Computed values

Within r2SCAN meta-GGA, La3Au2Ge4 [C2/m] is found to have a lightness (L*) of 73, a CIELAB a* (+ red, − green) of 1, a CIE b* of 2 and a C*$_{ab}$ of 3.